Computed values

Formula, Symmetry, Case, Theory, Remark, Result
BeTlSbCl6, P3, "two-dimensional structure, 1 layer", rev-vdW-DF2, -, hole eff. mass (directional harmonic avg.) 2.824 m₀
Mg7In, Fm-3m, "Ga on the In site (Ga(In)), 1 in 8", BEEF-vdW, -, substitution energy 0.0 eV
BaMgAl2, C2/m, -, PET-OMAD-S (machine-learned potential), -, modulus of rigidity (Hill average) 19.67 GPa; Young's modulus (Voigt–Reuss–Hill average) 49.06 GPa; Poisson's ratio νH in the Hill approximation 0.247; isotropic aggregate VP 4.323 km s⁻¹; polycrystalline transverse sound velocity 2.506 km s⁻¹; Debye temperature from elastic constants 270.8 K
Zr3Co4Ge2Si2, Immm, "neutral Co-on-Ge antisite, 33-atom cell, from the pure elements", SevenNet-0 (machine-learned potential), -, formation energy 1.3 eV
Ba2YbBiO6, R-3, "neutral Ba vacancy (V(Ba)), 30-atom cell", GGA-PBEsol, -, "near-Fermi-level density of states (DOS, window half-width ≈ 0.4 eV) 1.379 states/eV per atom"
Mg2BiN, R-3m, "neutral Mg-on-Bi antisite, 28-atom cell, from the pure elements", GGA-PBEsol, -, formation energy 0.4 eV
In3GaAl2N6, R3, "neutral In vacancy (V(In)), 24-atom cell", HSE, -, computed maximum gap around the Fermi energy 0.635 eV; computed HOMO-LUMO gap 0.635 eV; net spin magnetization integrated over the cell 3 Bohr magnetons; max. atomic spin moment ms 0.647 Bohr magnetons
Zr2TaMoC4, P1, "neutral Ta on the Mo site (Ta(Mo)), 32-atom cell, from the pure elements", HSE, doubtful: it includes the strain energy of another functional's geometry, formation energy -2.1 eV